rev-vdW-DF2 run on adsorbed CH₂CHCHCH₂ on Rh(100) finished: vibrational zero-point energy change accompanying adsorption = 0.02 eV, q_ads (Bader) = -0.15 e, ΔΦ upon adsorption (1 adsorbate per 1.16 nm²) = -0.58 eV, maximum harmonic vibrational wavenumber of the adsorbate = 3043 1/cm
r2SCAN+rVV10 run on Hf adatom on Ta(100) (remark: this method missed its lab check on metal adatoms) finished: ΔE_ads from the free atom (negative = exothermic) = -5.897 eV
r2SCAN run on silicon at the Σ5 (210)[001] symmetric tilt grain boundary in fcc aluminum, A = 0.89 nm² per solute (remark: not checked against measurements) finished: segregation energy to the free surface, referenced to a substitutional solute in bulk Al, most favourable site on either fracture surface (negative favours segregation) = -0.58 eV
LC-ωPBE-D3(BJ)/SMD//B3LYP-D4 run on H₂O₂/HCl oxidation of the Ge-Ge bond in GeH(GeH₃)₂-GeH₃, a cluster model of germanium, in water, 3 additional explicit water molecules, 1 M preassociated etchant, single-step oxidation (remark: this method missed its lab check; the change with temperature is unreliable; ωB97M-V's barriers for Ge and SiGe are far above those from measured etch rates) finished: log10(k_Eyring/s⁻¹) per bond at 80 °C with 1 mol/L pre-associated etchant = -15.0